Relaxed structures from a DFT study of the recoil ejection of H from the surface of initially bare Mo(110), then modified (added H: 14.3 per nm²)

They can include metastable forms, forms that only their symmetry keeps from distorting, and reference structures, such as a clean host or a free molecule. Many lattices were held, and may come from another functional. Learned potentials proposed many of the starting structures, and made any amorphous part.

A slab (12 H and 60 Mo atoms), relaxed in r2SCAN with the first 24 atoms held:
72
Lattice="10.4275 0 0 -3.7918 8.0437 0 0 0 23.9" pbc="T T F"
Mo 1.422 0.67 2
Mo 6.636 0.67 2
Mo -0.948 2.011 2
Mo 4.266 2.011 2
Mo 1.896 3.352 2
Mo 7.11 3.352 2
Mo -0.474 4.692 2
Mo 4.74 4.692 2
Mo -2.844 6.033 2
Mo 2.37 6.033 2
Mo 0 7.373 2
Mo 5.214 7.373 2
Mo 0 0 4.223
Mo 5.214 0 4.223
Mo 2.844 1.341 4.223
Mo 8.058 1.341 4.223
Mo 0.474 2.681 4.223
Mo 5.688 2.681 4.223
Mo -1.896 4.022 4.223
Mo 3.318 4.022 4.223
Mo 0.948 5.363 4.223
Mo 6.162 5.363 4.223
Mo -1.422 6.703 4.223
Mo 3.792 6.703 4.223
Mo 1.422 0.67 6.45
Mo 6.636 0.67 6.45
Mo -0.948 2.011 6.45
Mo 4.266 2.011 6.45
Mo 1.896 3.351 6.45
Mo 7.11 3.351 6.45
Mo -0.474 4.692 6.45
Mo 4.74 4.692 6.45
Mo -2.844 6.033 6.45
Mo 2.37 6.033 6.45
Mo 0 7.373 6.45
Mo 5.214 7.373 6.45
Mo -0.005 0.013 8.683
Mo 5.208 0.013 8.683
Mo 2.839 1.354 8.683
Mo 8.052 1.354 8.683
Mo 0.469 2.694 8.683
Mo 5.682 2.694 8.683
Mo -1.901 4.035 8.683
Mo 3.313 4.035 8.683
Mo 0.943 5.375 8.683
Mo 6.156 5.375 8.683
Mo -1.427 6.716 8.683
Mo 3.786 6.716 8.683
Mo 1.394 0.724 10.855
Mo 6.607 0.724 10.855
Mo 4.238 2.065 10.855
Mo 9.451 2.065 10.855
Mo 1.867 3.405 10.855
Mo 7.081 3.405 10.855
Mo -0.502 4.746 10.855
Mo 4.711 4.746 10.855
Mo 2.342 6.086 10.855
Mo 7.555 6.086 10.855
Mo -0.028 7.427 10.855
Mo 5.185 7.427 10.855
H 3.098 0.806 11.936
H 8.312 0.806 11.936
H 0.728 2.147 11.936
H 5.942 2.147 11.936
H -1.641 3.487 11.936
H 3.572 3.487 11.936
H 1.202 4.828 11.936
H 6.416 4.828 11.936
H -1.167 6.169 11.936
H 4.046 6.169 11.936
H -3.537 7.509 11.936
H 1.676 7.509 11.936
